DFT results

[DFT-r2SCAN] aluminum arsenide (AlAs) [F-43m, no. 216], stretched along [111] with all other stress components relaxed to a constant 8 GPa hydrostatic pressure, stress and strain in excess of their hydrostatic values: ρv² of the slowest elastic wave at 20% elongation = 12.7 GPa
[B2GP-PLYP-D3(BJ)//ωB97X-D3(BJ)] gas-phase dissociative ionization e⁻ + Hf(EtCp)(NMe2)3 → Hf(EtCp)(NMe2)2 + NMe2⁺ (rearranged) + 2 e⁻ (remark: not checked against measurements): E_th (thermochemical, 0 K) = 9.70 eV
[transition-state theory on RPBE with r²SCAN+rVV10's prefactor] a single Co adatom on two layers of pseudomorphic Pt on Ru(0001) (remark: not checked against measurements; the adatom is metastable, as it's lower once it enters or rearranges the surface; the added element's arrangement is assumed; only a scale, as the barrier is under 3 kT): hopping rate per path in the easiest direction at 400 °C = 1.3e+11 s⁻¹
[LAK on r²SCAN geometries] amorphous gallium-zinc oxide (5:1 Ga:Zn), H atom (no metal; nearest O at 2.31 and 2.46 Å) with the most spin in its sphere at an O vacancy with two H 3.8 and 4.0 Å away (charge +1; as unbonded H and H on metal; the missing O was bonded to 3 Ga; the metals nearest to the vacant site are Ga at 1.7 Å, Ga at 2.1 Å, Ga at 2.5 Å, Ga at 3.0 Å and Ga at 3.4 Å) (remark: a learned potential made the glass; this form is never the stable one in HSE06): integrated s spin density within the atom's PAW sphere = 0.338 electrons
[DFT-r2SCAN] amorphous indium-zinc oxide (1:2 In:Zn), O atom (bonded to 1 In and 3 Zn; to 1 In and 2 Zn without the defect; 3.61 Å from the defect) at an O vacancy with two H 4.1 and 4.2 Å away (charge 0; as two H on metals; the missing O was bonded to 4 In; the metals nearest to the vacant site are In at 2.3 Å, In at 2.6 Å, In at 2.6 Å, In at 2.8 Å and Zn at 3.0 Å) (remark: not checked against measurements; a learned potential made the glass; with the core hole its sign may differ): initial-state O 1s core-level binding energy shift relative to the O average in the defect-free film = 0.50 eV, defect-induced initial-state shift in the O 1s binding energy of the same atom = 0.44 eV
[B3LYP-D4/C-PCM] the first intermediate in the aqueous cleavage of the Si-N bond of SiF3-N(SiH3)2 (a cluster model of silicon nitride) by H3PO4, 4 further explicit waters, etchant at 1 mol/L, associative path; at this point: adduct: distance between the central Si and the leaving N = 1.729 angstrom, interatomic distance between Si and O in the new bond = 1.702 angstrom, angle between the newly formed bond and the leaving-group bond = 123 °
[optB88-vdW//rev-vdW-DF2] the reaction Si2H6* → SiH3SiH2* + H* on Si-terminated NiSi2(111) precovered with 7.8 CO per nm², 1.15 nm² cell (remark: the same calculation in rev-vdW-DF2 missed its lab check on clean surfaces' barriers; the layer has a lower arrangement that the search missed; the surface itself rearranges; counts from the reactant's rearranged layer; the top may be too high, as its layer is in a higher form than the reactant's; the layer is metastable; any barrier to entering the layer is left out; only an estimate, as no saddle converged): energy of the activated complex relative to the reactant in the gas phase = -0.06 eV
[LAK ΔSCF on r²SCAN geometries] Mo(110)/a-Al₂O₃/Mo(110) stack with 6.2 extra O atoms per nm², Mo atom (bonded to 1 H at 1.85 Å and 10 Mo at 2.62 to 3.16 Å; bonded to the added H; 2.0 Å into the electrode from the electrode's outer plane) at interstitial H (3.3 Å into the electrode from the electrode's outer plane) in a stack (remark: atoms' shifts narrowly missed their lab check; one small model of the interface; the stack has a lower, rebuilt form): Mo 3d binding energy shift with respect to the same atom without the defect = -0.04 eV
[rev-vdW-DF2//r²SCAN+rVV10] initially bare GaN(10-10), after replacing 2.0 N per nm² by 3 Br each, removal of one surface atom as GaBr3(g), 0.99 nm² cell (remark: not checked against measurements; an upper bound): removal energy at the easiest site found, with any ligands taken from the surface = 4.09 eV
[optB88-vdW//rev-vdW-DF2] reaction TiCpCl3* → TiCpCl2* + Cl* on Al-terminated γ-TiAl(110) precovered with 6.6 H per nm², in-plane cell area 1.37 nm² (remark: the same calculation in rev-vdW-DF2 missed its lab check on clean surfaces' barriers; counts from the reactant's rearranged layer; the top may be too high, as its layer is in a higher form than the reactant's): energy of the activated complex relative to the reactant in the gas phase = -1.82 eV
[r²SCAN-D4//ωB97X-D3(BJ)] gas-phase dissociation B(NH2)(NHtBu)2 → B(NHtBu)2 + NH2 (remark: not checked against measurements): bond dissociation energy D_0 = 4.79 eV
[ωB97X-D3(BJ)] gas-phase abstraction Rh(EtCp)(cod) + OH → Rh(cyclo[C(CH2CH2)CHCHCHCH])(cod) + H2O, cod: 1,5-cyclooctadiene: entropy of reaction at 298 K and 1 bar = 17.4 J/(mol K), ΣZPE(products) − ΣZPE(reactants) = -6.6 kJ mol⁻¹